a shorted capacitor of polar (Pca21) Hf0.5Zr0.5O2 (001) between Si-ended CoSi2(001) electrodes, 8 cation planes thick, ordered alloy, fluorite-type CoSi2 strained to fit the film, abrupt single-domain model, polarization counted from cubic fluorite, with 1/2 O removed for each outermost cation at its top interface, polarized away from the top interface / r2SCAN+rVV10 (remark: not checked against measurements; the electrode is strained by up to 5.1%) / shift in the top-electrode electron injection barrier, referenced to the stoichiometric interface: 0.22 eV
α-cristobalite SiO2(101) slab with 4.9 single Si–OH groups per square nanometer of surface, reaction O-Hf(C5H5)(NMe2)2* + O → O-HfO(C5H5)(NMe2)* + NMe2 (ligand's substitution by a radical; following O-H* + HfCp(NMe2)3 → O-Hf(C5H5)(NMe2)2* + HNMe2; the grafted Hf is bonded to one O of the surface), 1.63 nm² cell / r2SCAN+rVV10 / zero-point vibrational energy (ZPVE) correction to the energy of reaction, from separated reactants to separated products: -0.05 eV
SiH3SiH* → SiH3* + SiH* on Si/Ti-terminated Ti5Si3(0001) / r2SCAN+rVV10//rev-vdW-DF2 (remark: not checked against measurements; run without spin, with rev-vdW-DF2's change with spin added; the program warned about an electronic state) / Δ_rE for separately adsorbed species: -1.14 eV
dangling bond on twofold Si-coordinated N with F added near the Si3N4/Si(001) interface, 1.4 Å into the amorphous Si3N4 from interface 2 / HSE06 hybrid DFT (remark: one site in one model; the site was built around H, so may be tight; a lower structure may be missing; not checked against measurements) / F dissociation energy to an interstitial site 4.5 Å into a-Si3N4, E_F at the Si VBM (positive if bound): -0.38 eV / E_bind(F) referenced to F interstitial 4.5 Å deep in a-Si3N4, E_F = (E_V + E_C)/2 of Si, positive for binding: -1.51 eV / E_b (>0 bound) vs. interstitial F at 4.5 Å in a-Si3N4, E_F = E_CBM(Si): -2.64 eV
β-Ga2O3 (010) surface without adsorbates, surface O atom (bonded to 2 Ga, and to C of the adsorbate; 0.9 Å above the adsorbate-free surface's top heavy atom) beside intact adsorbed acetic acid, coverage 0.73 per nm² / HSE06 ΔSCF on r2SCAN+rVV10 geometries (remark: its lab check passed, but had no case like this; the surface is metastable, as it has a lower form; at best metastable, as a reacted form is lower; a bond of the surface opens) / BE(O 1s) relative to E_vac of the surface prior to adsorption (single-line experimental calibration): 537.58 eV / ΔE_B(O 1s) relative to the substrate line: 1.29 eV
vacuum-separated Hf0.5Zr0.5O2 (111) slab containing 10 cation planes and constructed from the non-centrosymmetric orthorhombic structure (space group Pca2_1), polar axis c, Hf and Zr in alternate planes, with 1 × (F⁻ added on the positive face and O replaced by F on the negative face) per 45 Å² cell / r2SCAN+rVV10 (remark: not checked against measurements) / percentage change from bulk in the separation of cation layers 7 and 8 (labelled from the positively polarised face): 0.0 % / percentage change from bulk in the separation of cation layers 8 and 9 (labelled from the positively polarised face): 0.1 % / percentage change from bulk in the separation of cation layers 9 and 10 (labelled from the positively polarised face): -0.4 %
zinc-blende boron nitride, magnesium-oxygen pair (Mg_{B}–O_{N}), charge 0 / r2SCAN meta-GGA / B Bader charge averaged over 3 atoms located 2.0 Å from the center of the defect: 2.23 e / N Bader charge averaged over 3 atoms located 2.3 Å from the center of the defect: -2.23 e / N Bader charge averaged over 5 atoms located 2.6 Å from the center of the defect: -2.19 e / N Bader charge averaged over 3 atoms located 3.1 Å from the center of the defect: -2.20 e
the gas-phase protolysis AlH(CH3)Cl + H2 → AlH2Cl + CH4 / r2SCAN-D4//ωB97X-D3(BJ) (remark: the same calculation in ωB97M-V missed its lab check on activation energies) / H(TS) − H(separated reactants) at 298 K on the singlet (S = 0) surface: 103.2 kJ/mol
amorphous Ga-Zn oxide (Ga:Zn = 5:1), Ga atom (bonded to 4 O; 2.92 Å from the defect) at an O vacancy holding one H (charge +1; as H on metal; the missing O was bonded to 3 Ga; nearest metals Ga at 1.7 Å, Ga at 2.3 Å, Ga at 2.5 Å, Ga at 2.9 Å and Ga at 3.3 Å) / HSE06 on r2SCAN geometries (remark: such values missed their lab check; a learned potential made the glass) / C_Q (e²qQ/h) of ⁷¹Ga: 26.5 MHz
Cu_Si substitutional defect at the coincidence interface formed by the Si-terminated (111) surfaces of CoSi2 and zinc-blende SiC, substituting for Si 0.5 Å from the interface plane, one solute atom per 1.10 nm², matched at 9:13 surface cells, rotated by 13.9°, SiC strained by 1.5% and 1.5% / r2SCAN meta-GGA (remark: not checked against measurements; an idealized interface, with no sites tried inside the SiC) / E_seg vs. substitutional solute in bulk CoSi2 (E_seg < 0: segregation favored): -0.31 eV
H_i in a-In-Hf-O (In:Hf = 5:1), 155-atom sample no. 1, Fermi level at the conduction band minimum, against ½H2 / HSE06 (relaxed in HSE06) (remark: a learned potential made the glass; the activation energy is too high, to judge by measurements on In-Ga-Zn oxides) / sum of the lowest formation energy and the long-range migration barrier, charge +1: 0.34 eV
amorphous In-Zn oxide (In:Zn = 1:1), O atom (bonded to 3 In and 1 Zn; 3.57 Å from the defect) at interstitial H (charge +1; as a hydroxyl; nearest metals Zn at 2.5 Å, Zn at 2.5 Å, In at 2.7 Å, In at 3.0 Å and In at 3.0 Å) / LAK on r2SCAN geometries (remark: such values missed their lab check; a learned potential made the glass) / ¹⁷O C_Q: 2.74 MHz
isolated Cr atom on bare Si(100) with tilted surface dimers in p(2×2) order / transition-state theory on r2SCAN+rVV10 (remark: this method missed its lab check on barriers; the adatom is metastable, as it's lower once it enters or rearranges the surface; probably depends on the cell's size) / jump rate per path along the easiest diffusion direction at 25 °C: 160000 s⁻¹ / jump rate per path along the easiest diffusion direction at 100 °C: 4.7e+06 s⁻¹ / jump rate per path along the easiest diffusion direction at 250 °C: 2.2e+08 s⁻¹ / jump rate per path along the easiest diffusion direction at 400 °C: 1.8e+09 s⁻¹
*MoO(OH)I2 → *MoO2I2 + *H over Mo(111) / rev-vdW-DF2 / ΔZPE‡ (forward): -0.15 eV
hydroxylated (-111) surface of monoclinic ZrO2 with 4.5 bridging OH groups per nm², Cl atom (bonded to Zr of the surface; one of 2 alike) of reacted PCl3 (split into ClP (on O) and 2 × Cl (on Zr)), coverage 0.75 per nm² / r2SCAN on r2SCAN+rVV10 geometries (remark: other products may be lower) / ground-state partial charge on Cl from Bader analysis: -0.70 e / net Bader charge of the core-ionized chlorine atom, core-hole charge included: 0.02 e / screening electrons gained by the adsorbate with the core hole (Bader count, which overstates charge transfer): 0.23 / full span of initial-state Cl 2p3/2 XPS shifts within the set of like atoms (highest − lowest): 0.25 eV
a-GaZnO (Ga:Zn = 1:1), Zn atom (bonded to 4 O; 3.41 Å from the defect) at an O vacancy (charge 0; the missing O was bonded to 3 Ga; nearest metals Ga at 1.6 Å, Ga at 1.7 Å, Ga at 2.4 Å, Zn at 3.0 Å and Zn at 3.4 Å) / LAK on r2SCAN geometries (remark: such values missed their lab check; a learned potential made the glass) / C_Q(⁶⁷Zn): 29.2 MHz
cubic yttrium(III) oxide (Ia-3, No. 206), silicon-vacancy pair (Si_{Y}–V_{O}), charge 0, spin 1/2, on the Y site with 6 O at a mean 2.28 Å, about C1 symmetry, nucleus: Y with 5 O at 2.21 to 2.32 Å, 3.22 Å from the atom with the most spin / DD-PBE0 on HSE06 geometries (remark: this charge is never the stable one; the isotropic part lacks core polarization) / ⁸⁹Y isotropic hyperfine coupling constant: 4.37 MHz / ⁸⁹Y dipolar hyperfine coupling constant T (A∥ = A_iso + 2T): -1.72 MHz
hexagonal La2O3 (P-3m1), Ge on La's site, net spin 0 μB at charge -1 and 1 μB at charge -2 / HSE06 hybrid DFT (remark: one charge is never the lowest (negative U); such values missed their lab check) / structural relaxation energy of the q = -1 state from the atomic positions of the q = -2 state: 1.96 eV
breaking of the Sc-O bond in a cluster model of Sc2O3, Sc(OH)2(H2O)-OSc(OH)2(H2O), on reaction with HCl in the aqueous phase, 3 further explicit waters, etchant at 1 mol/L, its parts already together, a path on which the metal first binds the new group / r2SCAN-D4/SMD//B3LYP-D4 (remark: this method missed its lab check; includes the metal's uptake of water; the metal may hold too few waters; forms with a further bridge, which can be much lower, were left out) / Gibbs free energy of association of the separated reactants into the reactant complex at 25 °C: -115.7 kJ/mol / G_rel of the intermediate after coordination of a new non-water ligand to the metal and before bond cleavage (25 °C, reference: separated reactants): -123.4 kJ/mol / Gibbs free energy change ΔG on going from the separated reactants to the second TS (Sc–O scission) at 25 °C: -83.9 kJ/mol / free energy of the product complex with respect to the isolated reactants at 25 °C: -92.5 kJ/mol
hydroxylated m-HfO2(001) surface at a bridging OH coverage of 7.6 nm⁻², band of the antisymmetric Hf-O stretch of O bonded to three Hf (mixed with the skeletal bend at Hf bonded to six O; skeletal bend at Hf bonded to seven O; the higher in wavenumber of 2 such; one mode per cell) at the reacting site before the step O-H* + O-HfCl3* → (O)2HfCl2* + HCl (earlier: HfCl4 binds at O-H and loses Cl as HCl; one surface proton had also moved), 1.1 nm² cell / rev-vdW-DF2 (remark: not checked against measurements) / infrared intensity per cell for polarization perpendicular to the surface: 68 km/mol
wet-etch reaction in which liquid water breaks the Ge-Ge bond of germanium modeled as a Ge(GeH3)(OH)2-GeH3 cluster, 4 further explicit waters, in pure water, associative path / ωB97M-V/SMD//B3LYP-D4 (remark: this method missed its lab check; ωB97M-V's barriers for Ge and SiGe are far above those from measured etch rates) / ΔG‡ at 25 °C (maximum rise in G from the reactants or any prior minimum): 134.1 kJ/mol / log₁₀(k_TST/s⁻¹) per bond (pure H₂O, 25 °C): -10.7
clean (001)-oriented C54 TiSi2 surface, surface Ti atom (bonded to 8 Si, and to F of the adsorbate; 0.1 Å above the adsorbate-free surface's top heavy atom; one of 2 alike) beside intact adsorbed TiF4, coverage 0.64 per nm² / r2SCAN ΔSCF on r2SCAN+rVV10 geometries (remark: its lab check passed, but had no case like this; the thin slab distorts; the surface is metastable, as it has a lower form; its calibration, in a metal, may not carry over) / BE(Ti 2p3/2) relative to the Fermi edge with single-line experimental calibration: 454.28 eV
4H-SiC (P63mc), Mg on Si's site next to P on C's site, 4H polytype, charge +2, spin 3/2, on the quasi-cubic site of C and the quasi-cubic site of Si, about C3v symmetry, nucleus: Si with 4 C at 1.85 to 1.93 Å, 1.89 Å from the atom with the most spin, mean of 3 alike / r2SCAN on HSE06 geometries (remark: the isotropic part lacks core polarization) / ²⁹Si isotropic hyperfine coupling constant: 8.13 MHz / axial spin-dipolar term b of the ²⁹Si A-tensor (A∥ = a_iso + 2b): -0.74 MHz
V_O centre in the near-interface region of the Al2O3/4H-SiC(0001) system, 0.5 Å into the amorphous Al2O3 from interface 2, the C face, (000-1), of 4H-SiC against Al2O3, total charge +1, reaction: H in the O vacancy → the vacancy + H on a nearby anion / r2SCAN meta-GGA (remark: one path at one site in one model; the reactants have a lower arrangement; the products have a lower arrangement; not checked against measurements) / energy difference between final and initial states, E_f − E_i: 1.96 eV
solid La(C12H22NO2)3 (C12H22NO2 has SMILES CCC(C=C([O-])C(C)(C)C)=NCCOC), molecular crystal, space group P-1, 2 formula units per primitive cell, hypothetical packing copied from the Nd analogue / rev-vdW-DF2 / average La-O bond distance: 2.526 angstrom / average La-N bond distance: 2.641 angstrom / shortest intermolecular hydrogen–hydrogen contact distance: 1.91 angstrom / shortest intermolecular d(C···H): 2.67 angstrom / shortest intermolecular d(O···H): 2.58 angstrom / shortest intermolecular d(La···C): 4.07 angstrom
clean Cu(100), band of the rock of CH3 bonded to N (the 3rd highest in wavenumber of 4 such; one mode per cell) at the reacting site after the step SiMe3(NMe2) → SiMe3* + NMe2*, 1.0 nm² cell / rev-vdW-DF2 (remark: such values missed their lab check in r2SCAN+rVV10; the product may have lower forms) / harmonic frequency: 1063 cm^-1
a-InGaO (In:Ga = 1:2), O atom (bonded to 1 In and 2 Ga; 2.85 Å from the defect) at an O vacancy holding one H (charge -1; as H on metal; the missing O was bonded to 1 In and 3 Ga; nearest metals Ga at 1.7 Å, Ga at 1.9 Å, Ga at 2.2 Å, In at 2.5 Å and Ga at 3.4 Å) / r2SCAN meta-GGA (remark: such values missed their lab check; a learned potential made the glass; it may ionize in a larger cell; metals trap two of the electrons, and in HSE06 such forms are almost never as stable as charge +1) / ¹⁷O C_Q: 4.79 MHz / electric-field-gradient (EFG) asymmetry η: 0.33
bond-breaking step CH3OH* → CH2OH* + hydrogen adatom on rhodium (211) with a preadsorbed CO density of 9.4 nm⁻², 1.07 nm² cell / RPBE//rev-vdW-DF2 (remark: the barrier may be far too high, as the path may not begin at the reactant's lowest pose) / activation barrier for the back reaction starting from separately adsorbed products: 0.08 eV / transition-state destabilisation relative to the clean surface, both energies referenced to the gas (positive = less stable): 1.08 eV
a Si dangling bond (backed by three Si) near the interface of Al2O3 on Si(001), 0.5 Å into the Si from interface 2, the lower (001) face of Si against Al2O3, total charge 0, reaction: Si-H + HF → Si-F + H2 / r2SCAN meta-GGA (remark: one path at one site in one model; not checked against measurements) / initial-state energy E_IS referenced to the isolated neutral passivated dangling bond and HF(g): -0.21 eV / ΔE_TS relative to a lone neutral passivated DB and HF gas: 1.09 eV / energy of the final state with respect to the neutral passivated site alone and a free HF molecule: -0.75 eV / asymptotic reaction energy (separated reactants to separated products): -1.07 eV
amorphous In-Zn oxide (In:Zn = 1:5), In atom (bonded to 5 O; 2.50 Å from the defect) at interstitial H (charge +1; as a hydroxyl; nearest metals In at 2.5 Å, Zn at 2.5 Å, Zn at 2.6 Å, Zn at 2.8 Å and Zn at 2.8 Å) / HSE06 on r2SCAN geometries (remark: such values missed their lab check, which had only other elements; a learned potential made the glass; includes a lasting rearrangement of the glass) / ¹¹⁵In quadrupolar coupling constant C_Q: 249 MHz
(10-10) surface of β-phase Si3N4, originally clean, then O-substituted (2 N replaced by 3 O, 3.0 per nm²), recoil ejection of SiO3 from the surface, kick along the outward normal to the group SiO3 as a whole with ligands that it shared with its neighbours, which has 1 Si-N and 3 O-Si bonds to the surface and whose Si lies 1.04 Å below the highest atom, 1.32 nm² cell at 0 K / r2SCAN molecular dynamics (remark: not checked against measurements) / estimated kinetic energy of outward center-of-mass motion of escaped SiO3 for a recoil of 27.13 eV: 2.61 eV
tetragonal pentamolybdenum trisilicide (I4/mcm, No. 140), W5Si3-type structure, in tension along [001], other stresses relaxed / r2SCAN meta-GGA (remark: this method missed its lab check; in r2SCAN an instability sets in before the peak) / theoretical tensile strength, taken at the first true-stress peak: 29.6 GPa / normalised ideal strength σ_id/E: 0.084